First-principles data

Calculations on Ti-alloyed polar Pca2₁ Hf0.25Zr0.75O2 with Ti on 6.25% of cation sites (fully relaxed, one Zr23Hf7Ti2O64 special quasirandom structure (SQS), single-domain, x_1 along the long axis and x_3 along P, with P referenced to fluorite) with r2SCAN (remark: not checked against measurements) yield a piezoelectric constant e33 of -1.95 C/m², a piezoelectric constant e31 of -3.18 C/m², a piezoelectric constant e32 of -2.41 C/m², a piezoelectric constant e15 of -0.55 C/m² and a piezoelectric constant e24 of 0.63 C/m².
Calculations on Zn-doped polar orthorhombic Hf0.5Zr0.5O2 (Pca2₁) with Zn on 3.12% of cation sites and charge-compensating vacancies on 1.56% of O sites (Zr16Hf15ZnO63 SQS (one configuration), (111) film, in-plane strain +2% biaxial, single domain, long axis labelled 1, polarization axis labelled 3 with its sense taken from the fluorite parent) with PBEsol (remark: not checked against measurements) yield a piezoelectric constant e33 of -1.20 C/m², a piezoelectric constant e31 of -2.22 C/m², a piezoelectric constant e32 of -1.75 C/m², a piezoelectric constant e15 of -0.32 C/m² and a piezoelectric constant e24 of 0.73 C/m².
Calculations on wurtzite ZnO with In on 8.33% of the cation sites and compensating vacancies on 4.17% of the cation sites (stress-free, one quasi-random Zn42In4O48 cell, single domain) with r2SCAN (remark: not checked against measurements) yield a piezoelectric constant e33 of 2.15 C/m², a piezoelectric constant e31 of -0.49 C/m², a piezoelectric constant e15 of -0.43 C/m² and a piezoelectric constant e31,f of a clamped film of -1.85 C/m².
With r2SCAN, we obtain for polar orthorhombic (Pca21) ZrO2 with Tb on 18.8% of the cation sites and compensating vacancies on 4.69% of the O sites (stress-free, one quasi-random Zr26Tb6O61 cell, single domain, axis 1 the long one and 3 along the polarization as counted from fluorite) (remark: not checked against measurements; the polar phase is strongly distorted; a more distorted form of the stress-free polar phase is lower) a piezoelectric constant e33 of -0.19 C/m², a piezoelectric constant e31 of 0.08 C/m², a piezoelectric constant e32 of -0.43 C/m², a piezoelectric constant e15 of 0.15 C/m² and a piezoelectric constant e24 of 0.77 C/m².
Calculations on polar orthorhombic (Pca21) Hf0.5Zr0.5O2 with Sc on 9.38% of the cation sites and V on 9.38% of the cation sites (stress-free, one quasi-random Hf13Zr13Sc3V3O64 cell, single domain, axis 1 the long one and 3 along the polarization as counted from fluorite) with PBEsol (remark: not checked against measurements; functionals disagree widely) yield a piezoelectric constant e33 of -1.28 C/m².
With HSE06, we obtain for wurtzite ZnS with Mg on 33.3% of the cation sites (stress-free, one quasi-random Zn32Mg16S48 cell, single domain) (remark: not checked against measurements) a piezoelectric constant e33 of 0.32 C/m², a piezoelectric constant e31 of -0.18 C/m², a piezoelectric constant e15 of -0.14 C/m² and a piezoelectric constant e31,f of a clamped film of -0.29 C/m².
With LDA, we obtain for wurtzite ZnO with Sn on 2.08% of the cation sites and compensating vacancies on 2.08% of the cation sites (stress-free, one quasi-random Zn46SnO48 cell, single domain) (remark: not checked against measurements; the gap is narrow, which makes responses unsure) a piezoelectric constant e33 of 1.46 C/m², a piezoelectric constant e31 of -0.57 C/m², a piezoelectric constant e15 of -0.50 C/m² and a piezoelectric constant e31,f of a clamped film of -1.36 C/m².
Calculations on wurtzite ZnO with scandium substituted on 12.5% of cation sites and a compensating cation-vacancy concentration of 6.25% of cation sites (fully relaxed, single Zn39Sc6O48 SQS, single domain) with HSE06 (remark: not checked against measurements) yield a piezoelectric constant e33 of 1.45 C/m², a piezoelectric constant e31 of -0.37 C/m², a piezoelectric constant e15 of -0.30 C/m² and a piezoelectric constant e31,f of a clamped film of -1.20 C/m².
With PBEsol, we obtain for beryllium- and germanium-codoped wurtzite GaN, with 4.17% and 4.17% of cation sites occupied, respectively (fully relaxed, single Ga44Be2Ge2N48 SQS, single domain) (remark: not checked against measurements) a piezoelectric constant e33 of 0.71 C/m², a piezoelectric constant e31 of -0.41 C/m², a piezoelectric constant e15 of -0.27 C/m² and a piezoelectric constant e31,f of a clamped film of -0.58 C/m².
Calculations on polar orthorhombic (Pca21) Hf0.5Zr0.5O2 with Ge on 6.25% of the cation sites and Ce on 6.25% of the cation sites (stress-free, one quasi-random Hf14Zr14Ge2Ce2O64 cell, single domain, axis 1 the long one and 3 along the polarization as counted from fluorite) with LDA (remark: not checked against measurements) yield a piezoelectric constant e33 of -2.05 C/m², a piezoelectric constant e31 of -1.42 C/m², a piezoelectric constant e32 of -1.75 C/m², a piezoelectric constant e15 of -0.16 C/m² and a piezoelectric constant e24 of 0.98 C/m².
With HSE06, we obtain for polar orthorhombic HfO2 (space group Pca2_1) with 6.25% of the cations replaced by Y and 3.12% by Mo (fully relaxed, one Hf29Y2MoO64 special quasirandom structure (SQS), single-domain, x_1 along the long axis and x_3 along P, with P referenced to fluorite) (remark: not checked against measurements) a piezoelectric constant e33 of -1.54 C/m², a piezoelectric constant e31 of -2.56 C/m², a piezoelectric constant e32 of -1.76 C/m², a piezoelectric constant e15 of -0.39 C/m² and a piezoelectric constant e24 of 0.54 C/m².
With PBEsol, we obtain for polar orthorhombic (Pca21) Hf0.5Zr0.5O2 with Ba on 6.25% of the cation sites and compensating vacancies on 3.12% of the O sites ((001) film at 0% biaxial strain, one quasi-random Hf15Zr15Ba2O62 cell, single domain, axis 1 the long one and 3 along the polarization as counted from fluorite) (remark: not checked against measurements) a piezoelectric constant e33 of -1.51 C/m², a piezoelectric constant e31 of -1.48 C/m², a piezoelectric constant e32 of -1.94 C/m², a piezoelectric constant e15 of -0.32 C/m² and a piezoelectric constant e24 of 0.53 C/m².